Calculated properties

Within r2SCAN meta-GGA, HfTaZr2Ge2 in P4mm is found to have a stiffness matrix element C33 of 302.9 GPa, a stiffness matrix element C44 of 59.96 GPa, a Poisson's ratio (Hill) of 0.328, an isotropic aggregate VP of 4.574 km s⁻¹, a transverse sound velocity vt of the polycrystalline aggregate of 2.313 km s⁻¹ and a Debye temperature (elastic) of 289.9 K. HfNb₂WC₄ in R3m was studied in r2SCAN meta-GGA, where its stiffness matrix element C33 equals 557.0 GPa, its stiffness matrix element C44 equals 240.5 GPa, its Poisson's ratio (Hill) equals 0.220, its isotropic aggregate VP equals 7.381 km s⁻¹, its transverse sound velocity vt of the polycrystalline aggregate equals 4.420 km s⁻¹ and its Debye temperature (elastic) equals 649.5 K. Within r2SCAN+rVV10, TiSnTaSe₆ in P3m1 is found to have a stiffness matrix element C33 of 38.34 GPa, a stiffness matrix element C44 of 11.21 GPa and a Poisson's ratio (Hill) of 0.236. Within r2SCAN+D3(BJ), SnS2 in R-3m (on the lattice of SnSe2) is found to have a stiffness matrix element C33 of 3.01 GPa, a stiffness matrix element C44 of 5.25 GPa and a Poisson's ratio (Hill) of 0.132.